indium zinc oxide (amorphous, 1 In per 5 Zn), H on metal at an O vacancy holding two H (charge 0)
functional: r²SCAN
remark: such values missed their lab check, which had only other elements; a learned potential made the glass
²H C_Q magnitude (mean of 12 sites): 0.060 MHz
lowest absolute value of C_Q(²H) across 12 sites: 0.041 MHz
max. absolute ²H QCC (C_Q, 12 sites): 0.090 MHz
SD (1σ) of abs(C_Q) for ²H over 12 sites: 0.015 MHz
size of the quadrupole coupling C_Q of ²H, mean over the 4 sites where it's bonded to 1 In and 1 Zn: 0.059 MHz
mean magnitude of the nuclear quadrupole coupling constant C_Q of ²H over the 4 sites bonded to 2 Zn: 0.060 MHz

indium gallium oxide (amorphous, 1 In per 1 Ga), H on metal at interstitial H (charge -1)
functional: HSE06 on r2SCAN geometries
remark: such values missed their lab check, which had only other elements; a learned potential made the glass; some sites include a lasting rearrangement of the glass; most sites probably have a lower form
²H C_Q magnitude (mean of 32 sites): 0.071 MHz
lowest absolute value of C_Q(²H) across 32 sites: 0.034 MHz
max. absolute ²H QCC (C_Q, 32 sites): 0.108 MHz
SD (1σ) of abs(C_Q) for ²H over 32 sites: 0.021 MHz
mean magnitude of the nuclear quadrupole coupling constant C_Q of ²H over the 3 sites bonded to 2 Ga: 0.073 MHz
mean magnitude of the nuclear quadrupole coupling constant C_Q of ²H over the 4 sites bonded to 1 In: 0.057 MHz

a-In–Ga–Zn–O with cation ratio In:Ga:Zn = 3:2:1, hydroxyl's H at interstitial H (charge +1)
functional: HSE06 on r2SCAN geometries
remark: such values missed their lab check, which had only other elements; a learned potential made the glass; some sites include a lasting rearrangement of the glass
²H C_Q magnitude (mean of the 8 sites on O bonded to 2 In and 1 Ga): 0.234 MHz
²H C_Q magnitude (mean of the 4 sites on O bonded to 2 In and 1 Zn): 0.246 MHz
²H C_Q magnitude (mean of the 5 sites on O bonded to 1 In and 1 Ga): 0.197 MHz

indium zinc oxide (amorphous, 1 In per 2 Zn), H on metal at interstitial H (charge -1)
functional: LAK on r2SCAN geometries
remark: such values missed their lab check, which had only other elements; a learned potential made the glass; some sites may ionize in a larger cell; some sites aren't minima in HSE06; some sites include a lasting rearrangement of the glass; most sites probably have a lower form
²H C_Q magnitude (mean of 28 sites): 0.055 MHz
lowest absolute value of C_Q(²H) across 28 sites: 0.030 MHz
max. absolute ²H QCC (C_Q, 28 sites): 0.102 MHz
SD (1σ) of abs(C_Q) for ²H over 28 sites: 0.018 MHz
size of the quadrupole coupling C_Q of ²H, mean over the 3 sites where it's bonded to 2 In and 1 Zn: 0.036 MHz
size of the quadrupole coupling C_Q of ²H, mean over the 10 sites where it's bonded to 1 In and 1 Zn: 0.065 MHz

amorphous-phase In2O3, H on metal at interstitial H (charge -1)
functional: LAK on r2SCAN geometries
remark: such values missed their lab check, which had only other elements; a learned potential made the glass; some sites aren't minima in HSE06; some sites include a lasting rearrangement of the glass; most sites probably have a lower form
mean magnitude of the nuclear quadrupole coupling constant C_Q of ²H over the 3 sites bonded to 3 In: 0.031 MHz

a-In–Ga–Zn–O with cation ratio In:Ga:Zn = 5:1:6, H on metal at an O vacancy holding two H (charge +2)
functional: LAK on r2SCAN geometries
remark: such values missed their lab check, which had only other elements; a learned potential made the glass; some sites include a lasting rearrangement of the glass
²H C_Q magnitude (mean of 7 sites): 0.064 MHz
lowest absolute value of C_Q(²H) across 7 sites: 0.041 MHz
max. absolute ²H QCC (C_Q, 7 sites): 0.088 MHz
SD (1σ) of abs(C_Q) for ²H over 7 sites: 0.015 MHz

amorphous In-Ga oxide (In:Ga = 3:1), H on metal at an O vacancy holding one H (charge +1)
functional: LAK on r2SCAN geometries
remark: such values missed their lab check, which had only other elements; a learned potential made the glass; some sites aren't minima in HSE06; some sites include a lasting rearrangement of the glass
²H C_Q magnitude (mean of 24 sites): 0.049 MHz
lowest absolute value of C_Q(²H) across 24 sites: 0.024 MHz
max. absolute ²H QCC (C_Q, 24 sites): 0.086 MHz
SD (1σ) of abs(C_Q) for ²H over 24 sites: 0.019 MHz
mean magnitude of the nuclear quadrupole coupling constant C_Q of ²H over the 9 sites bonded to 2 In: 0.042 MHz
mean magnitude of the nuclear quadrupole coupling constant C_Q of ²H over the 5 sites bonded to 3 In: 0.031 MHz

a-In–Ga–Zn–O with cation ratio In:Ga:Zn = 3:1:2, hydroxyl's H at interstitial H (charge -1; with two electrons trapped on metals)
functional: HSE06 on r2SCAN geometries
remark: such values missed their lab check, which had only other elements; a learned potential made the glass; most sites may ionize in a larger cell; some sites aren't minima in HSE06; some sites include a lasting rearrangement of the glass; most sites are probably less stable than at charge +1
size of the quadrupole coupling C_Q of ²H (mean over the 3 sites where its O is bonded to 1 In, 1 Ga and 1 Zn): 0.237 MHz
²H C_Q magnitude (mean of the 3 sites on O bonded to 1 In and 2 Zn): 0.253 MHz

a-In–Ga–Zn–O with cation ratio In:Ga:Zn = 4:1:1, H on metal at interstitial H (charge -1)
functional: r²SCAN
remark: such values missed their lab check, which had only other elements; a learned potential made the glass; some sites aren't minima in HSE06; some sites include a lasting rearrangement of the glass; most sites probably have a lower form
size of the quadrupole coupling C_Q of ²H, mean over the 10 sites where it's bonded to 1 In and 1 Zn: 0.059 MHz

a-In–Ga–Zn–O with cation ratio In:Ga:Zn = 4:2:3, hydroxyl's H at interstitial H (charge -1; with two electrons trapped on metals)
functional: HSE06 on r2SCAN geometries
remark: such values missed their lab check, which had only other elements; a learned potential made the glass; most sites may ionize in a larger cell; some sites include a lasting rearrangement of the glass; most sites are probably less stable than at charge +1
²H C_Q magnitude (mean of the 6 sites on O bonded to 2 In and 1 Zn): 0.243 MHz

a-In–Ga–Zn–O with cation ratio In:Ga:Zn = 2:1:3, H on metal at interstitial H (charge -1)
functional: LAK on r2SCAN geometries
remark: such values missed their lab check, which had only other elements; a learned potential made the glass; some sites aren't minima in HSE06; some sites include a lasting rearrangement of the glass; most sites probably have a lower form
²H C_Q magnitude (mean of 28 sites): 0.064 MHz
lowest absolute value of C_Q(²H) across 28 sites: 0.027 MHz
max. absolute ²H QCC (C_Q, 28 sites): 0.097 MHz
SD (1σ) of abs(C_Q) for ²H over 28 sites: 0.018 MHz
size of the quadrupole coupling C_Q of ²H, mean over the 3 sites where it's bonded to 1 Ga and 1 Zn: 0.072 MHz
mean magnitude of the nuclear quadrupole coupling constant C_Q of ²H over the 4 sites bonded to 1 In: 0.052 MHz